1. amorphous oxide with a metal composition of In:Ga:Zn = 4:1:1, In atom (bonded to 6 O; 3.84 Å from the defect) at an O vacancy holding one H (charge +1; as H on metal; the missing O was bonded to 2 In, 1 Ga and 1 Zn; nearest metals Ga at 2.0 Å, Zn at 2.2 Å, In at 2.4 Å, In at 2.6 Å and In at 2.8 Å): LAK on r2SCAN geometries (remark: such values missed their lab check, which had only other elements; a learned potential made the glass) quadrupole coupling C_Q of ¹¹⁵In 335 MHz
2. amorphous ternary oxide containing indium and zinc in a mole ratio of 1 to 3, In atom (with a share of the trapped electrons; neighbours O at 2.08, 2.16 and 2.20 Å; nearest metal Zn at 2.57 Å; 4.0 Å from the defect) at interstitial H (charge -1; as a hydroxyl; nearest metals Zn at 2.2 Å, Zn at 2.3 Å, Zn at 2.4 Å, Zn at 2.6 Å and In at 2.8 Å): LAK on r2SCAN geometries (remark: such values missed their lab check, which had only other elements; a learned potential made the glass; it may ionize in a larger cell; metals trap two of the electrons, and in HSE06 such forms are almost never as stable as charge +1) quadrupole coupling C_Q of ¹¹⁵In -409 MHz, field-gradient asymmetry η 0.58